Calculated properties

crystal	system	functional	remark	result
SiH2N(CH3)2 adsorbed on Si-terminated MnP-type RhSi(011) (axes b < a < c)	-	rev-vdW-DF2	this method missed its lab check	E_f (vs. CH4(g), NH3(g), SiH4(g), H2(g)) -0.75 eV
CH3C(C)C(CH2)CH3 on the Ru/Si-terminated CsCl-type RuSi(110) surface	-	RPBE//rev-vdW-DF2	the same calculation in rev-vdW-DF2 missed its lab check	E_f (vs. CH4(g), H2(g)) 7.56 eV
CH2C(C)CH on the (111) surface of molybdenum	-	rev-vdW-DF2	this method missed its lab check	E_f (vs. CH4(g), H2(g)) 3.02 eV
Cl at an interstitial site in amorphous In-Ga-Zn oxide (In:Ga:Zn = 1:3:6 at. ratio)	at a site where it rests at charge -1 as a chloride ion, with Cl bonded to In at 2.46 Å, Zn at 2.50 Å, Zn at 2.53 Å, Zn at 2.73 Å, Fermi level at the conduction band minimum, against ½Cl2	hybrid DFT (HSE06)	a learned potential made the glass; not checked against measurements; one site in one model	defect formation energy, q = -1 -1.38 eV